Calculated properties

[HSE06] SrY2O4 [Cmcm], O_{i} defect: (+/0) defect level above the top of the valence band = 0.64 eV, (+/0) defect level below the bottom of the conduction band = 4.06 eV, (0/2-) defect level above the top of the valence band = 2.97 eV, (0/2-) defect level below the bottom of the conduction band = 1.73 eV
[DD-RSH-CAM] monoclinic ZrO2, Ti_{i} defect: (-/2-) defect level above the top of the valence band = 5.87 eV, (-/2-) defect level below the bottom of the conduction band = 0.40 eV
[HSE06] ordered ZnSe0.5S0.5 [P3m1], F_{Se} defect: (+/-) defect level above the top of the valence band = 2.20 eV, (+/-) defect level below the bottom of the conduction band = 0.46 eV
[HSE06] Sm2CoScO6 [P2_1/c], Vac_{Sc} defect (remark: further charges may be stable; 4f levels left out): (0/2-) defect level above the top of the valence band = 0.62 eV, (0/2-) defect level below the bottom of the conduction band = 3.68 eV, (2-/3-) defect level above the top of the valence band = 1.35 eV, (2-/3-) defect level below the bottom of the conduction band = 2.95 eV
[r²SCAN] corundum (Al2O3), nearest-neighbor Ge_{Al}–Ge_{Al} pair (remark: some electrons of Ge_Al–Ge_Al(-4) may be the host's own): (2-/4-) defect level above the top of the valence band = 7.15 eV
[r²SCAN] Si2N2O [Cmc21], P on Si's site (remark: some electrons of P_Si(-3) may be the host's own): (-/3-) defect level above the top of the valence band = 5.29 eV
[HSE06] Cd2Sn2SbP3 [C2], Al_{Sn} defect: (0/-) defect level above the top of the valence band = 0.03 eV, (0/-) defect level below the bottom of the conduction band = 0.78 eV
[r2SCAN with HSE06 band edges] tetragonal LaOF, Co_{La} defect: (+/0) defect level above the top of the valence band = 1.50 eV, (+/0) defect level below the bottom of the conduction band = 4.87 eV, (0/-) defect level above the top of the valence band = 2.99 eV, (0/-) defect level below the bottom of the conduction band = 3.38 eV, (-/2-) defect level above the top of the valence band = 4.28 eV, (-/2-) defect level below the bottom of the conduction band = 2.08 eV